formula & symmetry & system & functional & remark & result \\
\hline
Ta2Nb2CN & Imm2 & - & PBEsol & - & density of states within about 0.2 eV of the Fermi level 0.756 states/eV per atom; shear modulus (Hill average) 85.27 GPa; Young's modulus (Hill average) 227.5 GPa; Drude plasma energy (mean over directions) 3.466 eV; resistivity times mean free path, ρλ (mean over directions) 12.15 10⁻¹⁶ Ω m²; Poisson's ratio (Hill average) 0.334 \\
TcRbF6 & Fm-3m, cubic & +3% biaxial strain in the (110) plane & r²SCAN & doubtful: the average over energy may be far from the value at the Fermi level itself, and can even change the other way & density of states within about 0.2 eV of the Fermi level 2.081 states/eV per atom \\
In2GeS & R-3m, rhombohedral & - & LDA & - & density of states within about 0.2 eV of the Fermi level 0.403 states/eV per atom; mean Fermi velocity 8.541 10⁵ m/s \\
PtPbO4 & Cmmm, orthorhombic & - & WC & - & density of states within about 0.2 eV of the Fermi level 0.202 states/eV per atom \\